First-principles data

F diffusion along the Ru(0001)/Ti-terminated TiN(111) coincidence interface, surface cell ratio 16:13, misorientation 13.9°, ε1 = 0.3% and ε2 = 0.3% in TiN / RPBE (remark: the same calculation in r2SCAN missed its lab check; an idealized interface) / migration barrier of the pair of substitutional F and a vacancy on Ru sites (along [2-1-10]): 2.84 eV / migration barrier of the pair of substitutional F and a vacancy on Ru sites (along [01-10]): 2.84 eV / migration barrier of the interstitial F (along [2-1-10]): 1.81 eV / migration barrier of the interstitial F (along [01-10]): 1.81 eV